* orthorhombic TaMo2 (Fmmm): r2SCAN ΔE_f -0.09 eV per atom